Simulation summary

DFT (r2SCAN) predicts that Ge substituting for N in CaMg2N2 in P-3m1 (1 in 18) has a total spin moment m$_s$ of the cell of 0.999 μ_B and a maximum local spin moment of 0.268 μ_B.
DFT (r2SCAN) predicts that substitutional tin on the antimony site in NaGeSb in P6$_3$mc (1 in 8) (remark: doubtful) has a total spin moment m$_s$ of the cell of 0.219 μ_B and a maximum local spin moment of 0.031 μ_B.
PBEsol+U predicts that substitutional tantalum on the hafnium site in hafnium gallium fluoride HfGaF$_5$ in C2/c (1 in 4) has a total spin moment m$_s$ of the cell of 1 μ_B and a maximum local spin moment of 0.699 μ_B.
mBEEF gives a neutral In-on-P antisite (site 2 of 5) in In5AlP5Sb in P3m1 (48-atom cell) (remark: doubtful: the moment doesn't fit the electron count, so bands are partly filled on this k-mesh) a total spin moment m$_s$ of the cell of 0.656 μ_B and a maximum local spin moment of 0.119 μ_B.
DFT (r2SCAN) predicts that substitutional nitrogen on the oxygen site (1-fold site) in a sheet of zirconium tungsten oxide ZrW$_2$O$_8$ (1 in 24) has a total spin moment m$_s$ of the cell of 1 μ_B and a maximum local spin moment of 0.601 μ_B.
DFT (r2SCAN) predicts that Zr$_6$Fe$_3$Al$_8$Ni intermetallic in P-1 (far pair) (remark: not the ground state; doubtful: two programs disagree under PBEsol) has a total spin moment m$_s$ of the cell of 7.843 μ_B and a maximum local spin moment of 2.830 μ_B.
DFT (PBEsol) gives a neutral missing cesium atom in cesium lithium magnesium sulfide CsLiMgS$_2$ in C2/m (30-atom cell) a total spin moment m$_s$ of the cell of 0.999 μ_B and a maximum local spin moment of 0.093 μ_B.
hybrid DFT (HSE06) predicts that a neutral missing lanthanum atom (site 1 of 2) in sodium lanthanum tantalum oxide NaLa$_2$TaO$_6$ in R3 (30-atom cell) has a total spin moment m$_s$ of the cell of 3 μ_B.